* Cd3SbBr3 (Pm-3m): HSE calculated band gap 0.00 eV
* Au2Pb5 (R-3m): r²SCAN calculated band gap 0.00 eV
* Ir6Al5Si (Cmmm): r²SCAN calculated band gap 0.00 eV
* FeCo2PtN (P4/mmm), +2% biaxial strain in the (001) plane, other dimensions held: r2SCAN-L calculated band gap 0.00 eV